r2SCAN gives Ga9Ir3Dy2 in #63 a modulus of elasticity in shear of 78 GPa and a Young's modulus of 199 GPa. an independent-particle absorption spectrum (r2SCAN, shifted to HSE06's gap) predicts that Cs4GeSiAs4 in I222 (gap: HSE06, wavelength: 589, thickness: 500) has a calculated absorption onset relative to the band gap of 0.55 eV, a real refractive index (589 nm) of 2.98 and a Δn(589 nm) of 0.718.